{"compound": "neutral Li atom interacting with a neutral Tc atom in vacuum", "system": "zero of energy at infinitely separated atoms, lowest electronic state obtained", "method": "scalar-relativistic CCSD(T)", "remark": "not checked against measurements", "interaction energy ΔE_int at 0.1 Å [eV]": 8805.9, "interaction energy ΔE_int at 0.125 Å [eV]": 6073.2, "interaction energy ΔE_int at 0.15 Å [eV]": 4393.2, "interaction energy ΔE_int at 0.2 Å [eV]": 2567.1, "interaction energy ΔE_int at 0.25 Å [eV]": 1668.2, "interaction energy ΔE_int at 0.3 Å [eV]": 1143.7}